{"formula": "a shorted capacitor of polar (Pca21) HfO2 (001) between Mo-ended MoN(0001) electrodes", "case": "8 cation planes thick, NiAs-type MoN strained to fit the film, abrupt single-domain model, polarization counted from cubic fluorite, at the interface that the polarization points away from", "xc": "r2SCAN+rVV10", "remark": "not checked against measurements; the electrode is strained by up to 5.7%", "areal density of contacts from the film's O to the electrode's Mo [per nm²]": 22.9, "shortest length of contacts from the film's O to the electrode's Mo [Å]": 2.11, "mean length of contacts from the film's O to the electrode's Mo [Å]": 2.21, "areal density of contacts from the film's Hf to the electrode's Mo [per nm²]": 24.2, "shortest length of contacts from the film's Hf to the electrode's Mo [Å]": 2.91, "mean length of contacts from the film's Hf to the electrode's Mo [Å]": 3.32}
{"formula": "ferroelectric o-phase (Pca21) Hf0.5Zr0.5O2 (001) layer between two grounded Mo (110) contacts", "case": "8 cation planes thick, ordered alloy, bcc Mo strained to fit the film, abrupt single-domain model, polarization counted from cubic fluorite, with 1/2 O added for each outermost cation at its top interface, polarized toward the top interface, at the interface that the polarization points away from", "xc": "r2SCAN+rVV10", "remark": "not checked against measurements", "areal density of contacts from the film's O to the electrode's Mo [per nm²]": 18.9, "shortest length of contacts from the film's O to the electrode's Mo [Å]": 2.07, "mean length of contacts from the film's O to the electrode's Mo [Å]": 2.19, "areal density of contacts from the film's Hf to the electrode's Mo [per nm²]": 12.6, "shortest length of contacts from the film's Hf to the electrode's Mo [Å]": 2.95, "mean length of contacts from the film's Hf to the electrode's Mo [Å]": 3.41}
{"formula": "ferroelectric o-phase (Pca21) ZrO2 (001) layer between two grounded Mo (110) contacts", "case": "8 cation planes thick, bcc Mo strained to fit the film, abrupt single-domain model, polarization counted from cubic fluorite, at the interface that the polarization points toward", "xc": "r2SCAN+rVV10", "remark": "not checked against measurements; the film reconstructed here", "areal density of contacts from the film's O to the electrode's Mo [per nm²]": 12.5, "shortest length of contacts from the film's O to the electrode's Mo [Å]": 2.09, "mean length of contacts from the film's O to the electrode's Mo [Å]": 2.19, "areal density of contacts from the film's Zr to the electrode's Mo [per nm²]": 27.5, "shortest length of contacts from the film's Zr to the electrode's Mo [Å]": 2.79, "mean length of contacts from the film's Zr to the electrode's Mo [Å]": 3.22}